{"formula": "an antiparallel bilayer of WGe2N4 in AbBcBbA BaAcAaB stacking", "case": "sites lettered from the bottom, anions in capitals", "xc": "HSE06 on r²SCAN+rVV10 geometries", "remark": "not checked against measurements", "vacuum-aligned VBM at Γ (upper-side vacuum) [eV]": -5.488, "VBM weight on layer 1 from the bottom [%]": 50, "VBM weight on layer 2 from the bottom [%]": 50, "E_CBM at K w.r.t. the vacuum above the top surface [eV]": -3.837, "projected weight of the lowest-energy conduction band state on layer 1 from the bottom [%]": 50, "projected weight of the lowest-energy conduction band state on layer 2 from the bottom [%]": 50}
{"formula": "fluorinated monoclinic HfO2(001), with 7.6 bridging F per nm²", "case": "C atom (in C5HF6O2; bonded to O and 2 C; one of 2 alike) of reacted hexafluoroacetylacetone (enol) (split into C5HF6O2 (on Hf) and H (on O)), coverage 0.95 per nm²", "xc": "r²SCAN ΔSCF on r²SCAN+rVV10 geometries", "remark": "its lab check passed, but had no case like this; one of several forms of this termination; the surface is metastable, as it has a lower form; other products may be lower; less sure, as electrons probably drifted into a level that the hole pulls down", "E_B(C 1s) (adsorbate-free surface E_vac = 0, calibrated to one experimental line) [eV]": 293.31}
{"formula": "GaN", "sg": "P63mc, no. 186", "case": "recoil event initiated on the nitrogen sublattice, wurtzite structure, bonded to 4 Ga, 192-atom cell at 0 K, kicked along [-0.79 -0.21 1 -0.34], 40° from pointing at a bonded neighbour, on a line that passes 1.2 Å from the Ga atom 1.5 Å ahead", "xc": "r²SCAN molecular dynamics", "remark": "not checked against measurements; a lower window of damage may have been missed; from the kinematics of one head-on collision with a free atom", "minimum xenon ion kinetic energy to reach the recoil threshold for any stable defect [eV]": 118, "E_min of electrons to transfer E_d (any surviving defect) [keV]": 216}
{"formula": "adsorbed N2 on Ru(0001) with preadsorbed O at 9.8 atoms/nm²", "case": "1.02 nm² cell", "xc": "RPBE//rev-vdW-DF2", "remark": "the same calculation in rev-vdW-DF2 missed its lab check on clean surfaces", "surface binding energy of the adsorbate, E_b (negative if bound) [eV]": -0.01, "shift in adsorption energy vs. the clean surface (positive if weaker) [eV]": 0.30}
{"formula": "HfF4(-111) slab", "case": "ligand transfer F* + Hhfac → hfac* + HF, which hands hfac to a top Hf atom (originally bonded to 6 F), 1.78 nm² cell", "xc": "RPBE//r²SCAN+rVV10", "remark": "r2SCAN+rVV10 missed its lab check on barriers; a more strongly bound state lies off this path", "maximum energy climb along the path through desorption, from any state to a later one [eV]": 0.91}
{"formula": "encounter complex in the gas-phase protolytic reaction of PtF6 with N2H4 yielding Pt(NH2NH)F5 and HF", "case": "triplet", "xc": "ωB97X-D3(BJ)", "H–F distance (bond formed in the reaction) [Å]": 1.54, "MBO(H–F) for the bond formed during the reaction": 0.15}
{"formula": "non-crystalline SnO2", "case": "reaction Sn-O + HBr → Sn-Br + H-O of one molecule with one Sn-O bond, at one 2.06 Å bond picked as typical, with the attacked Sn bonded to 5 O, and the leaving O to 3 Sn at angles of 119° and 131° to the bond", "xc": "r²SCAN on r²SCAN+rVV10 geometries", "remark": "the same calculation in r2SCAN+rVV10 missed its lab check on reaction energies; a learned potential made the glass; other bonds change too; the search is unsure in glasses with a metal; the molecule falls apart with no barrier", "ΔE_rxn (vs. free molecule + empty glass, negative = favourable) [eV]": 3.32}
{"formula": "gas-phase reaction [GaH2(NMe2)]2 → 2 GaH2(NMe2)", "xc": "a collision-limit estimate on CCSD(T)//PBE0-D3(BJ)", "remark": "not checked against measurements", "upper-bound log10 k(p→∞) at 200 °C, with k in s⁻¹": -1.9, "upper-bound log10 k(p→∞) at 300 °C, with k in s⁻¹": 1.8}
{"formula": "Si(100)-(2×1), with one Cl on each dimer atom", "case": "Ti atom (in I3Ti; bonded to 3 I, and to Cl of the surface) of reacted TiI4 (split into ClI3Ti (with Cl from the slab, with no bond to the surface) and I (on Si)), coverage 0.85 per nm²", "xc": "r²SCAN ΔSCF on r²SCAN+rVV10 geometries", "remark": "its lab check passed, but had no case like this; its calibration, in a metal, may not carry over; other products may be lower; less sure, as electrons probably drifted into a level that the hole pulls down; less sure for a transition metal in a compound", "E_B(Ti 2p3/2) (adsorbate-free surface E_vac = 0, calibrated to one experimental line) [eV]": 462.49}
{"formula": "Ge(110), with one H on each top Ge atom", "case": "etch step (*Ge)(*GeH)GeCl2 → the surface without it + GeCl2(g) (GeCl2 leaving; once the site has reacted with 1 HCl), 1.36 nm² cell", "xc": "RPBE//r²SCAN+rVV10", "remark": "r2SCAN+rVV10 missed its lab check on barriers", "reaction barrier [eV]": 0.51, "reverse barrier from the adsorbed products [eV]": 1.05}
{"formula": "TaN(100) (cubic, clean, distorted)", "case": "surface Ta atom (bonded to 5 N, and to O of the adsorbate; 0.5 Å below the adsorbate-free surface's top heavy atom; one of 2 alike) beside the adsorbed product of the step MoO2Cl2 → MoO2Cl* + Cl*, coverage 0.65 per nm²", "xc": "PBEsol ΔSCF on r²SCAN+rVV10 geometries", "remark": "its lab check passed, but had no case like this; the thin slab distorts; the surface is metastable, as it has a lower form; the program warned about the relaxation's electronic state; the slab is probably too thin, so it may be 0.4 eV off; the product may have lower forms", "Ta 4f7/2 BE shift from the substrate signal [eV]": 0.17}
{"formula": "V_Si(H)_3 complex in the near-interface region of HfO2 on Si(001)", "case": "3.1 Å into the Si from interface 1, the upper (001) face of Si against HfO2", "xc": "HISS", "remark": "one site in one model; includes a wider rearrangement of the stack; its rebonding leaves an atom further out short of a bond; not checked against measurements", "reaction energy ΔE for passivation with a reservoir of H2 molecules (Fermi level in the middle of the silicon band gap, negative when exothermic) [eV]": -1.55}
{"formula": "α-cristobalite SiO2(101) surface with 4.9 single silanol groups/nm²", "case": "reaction O-SiH2Me* + H2O → O-SiHMe(OH)* + H2 (co-reactant's ligand exchange; following O-H* + SiH3Me → O-SiH2Me* + H2; the grafted Si is bonded to one O of the surface), 1.63 nm² cell", "xc": "HSE06-D3(BJ)//r²SCAN+rVV10", "remark": "not checked against measurements", "adsorption energy prior to reaction (negative values indicate binding) [eV]": -0.66, "energy of the separated products relative to the separated reactants [eV]": -1.29, "energy of reaction with all products still adsorbed, relative to the isolated reactants [eV]": -1.37, "gaseous product desorption energy [eV]": 0.09}
{"formula": "amorphous In2O3 (a-In2O3)", "case": "O atom (bonded to 4 In; 2.71 Å from the defect) at interstitial H (charge -1; as a hydroxyl; nearest metals In at 2.3 Å, In at 2.6 Å, In at 2.7 Å, In at 2.9 Å and In at 3.0 Å)", "xc": "HSE06 on r²SCAN geometries", "remark": "such values missed their lab check; a learned potential made the glass; metals trap two of the electrons, and in HSE06 such forms are almost never as stable as charge +1; includes a lasting rearrangement of the glass", "nuclear quadrupole coupling constant C_Q of ¹⁷O [MHz]": -2.53}
{"formula": "gaseous HfCpMe2", "case": "name: (cyclopentadienyl)dimethylhafnium", "xc": "binary-encounter-Bethe (BEB) theory on G0W0 levels//ωB97X-D3(BJ)", "remark": "not checked against measurements", "electron-impact total ionization cross section (TICS) at 8 eV [Å²]": 0.463, "electron-impact total ionization cross section (TICS) at 10 eV [Å²]": 1.31, "electron-impact total ionization cross section (TICS) at 12 eV [Å²]": 2.94, "electron-impact total ionization cross section (TICS) at 15 eV [Å²]": 5.95, "electron-impact total ionization cross section (TICS) at 20 eV [Å²]": 11.4, "electron-impact total ionization cross section (TICS) at 30 eV [Å²]": 18.7}
{"formula": "N_Si–H complex near the SiO2/Si(001) interface (model 2)", "case": "0.8 Å into the amorphous SiO2 from interface 1", "xc": "HISS", "remark": "one site in one model; a metastable level in HSE06; includes a wider rearrangement of the stack; its rebonding leaves an atom further out short of a bond; its depth differs with its charge; the same calculation in HSE06 missed its lab check", "E_t − E_v (+2/+1), Si [eV]": 0.18}